First-principles data

Within vdW-DF2, WMoO6 (Pmma) (Pmma order with 33% unlike pairs) is found to have a configurational energy relative to the ordered Pmma structure containing 67% unlike pairs of -0.733 meV/atom.